Computed values

At the PET-OMat-S (machine-learned potential) level, MgSnFeF$_6$ [C2] shows a G$_{VRH}$ of 24.37 GPa, a Young's modulus (Voigt–Reuss–Hill average) of 64.06 GPa, a Poisson's ratio (Hill) of 0.314, a v$_L$ (polycrystal) of 4.783 km/s, a transverse acoustic velocity v$_T$ in polycrystalline form of 2.490 km/s and a Debye temperature from elastic constants of 338.8 K.